A (1 0 0)-oriented surface of ordered Ge0.5Si0.5O2 (P-42_1m, #113) (4.3 Å slab) was studied in DFT-LDA, where its electron affinity (EA) equals 5.7 eV.
Within r2SCAN meta-GGA, a (1 1 0)-oriented surface of ordered CsBr0.5I0.5 (P4/mmm, #123) (6.2 Å slab) is found to have an electron affinity (EA) of 1.0 eV.
A free-standing 2D crystal of PbFCl-type SrFI (1L) was studied in PBE+D3(BJ), where its electron affinity (EA) equals 2.1 eV.
Within DFT (PBE), a (1 0 0)-oriented surface of WV (Cmmm, #65) (9.3 Å slab) is found to have an avg. NN distance r_NN of 2.596 Å, a film thickness (nucleus to nucleus) of 7.496 Å and a shortest nearest-neighbor distance of 2.565 Å.